Simulation summary

diffusion of the pair of substitutional Ge and a vacancy on Al sites along the Σ5 (310)[001] symmetric tilt grain boundary in CsCl-type IrAl was studied in RPBE (remark: not checked against measurements), where its defect segregation energy with respect to bulk IrAl (negative = bound) equals -0.52 eV.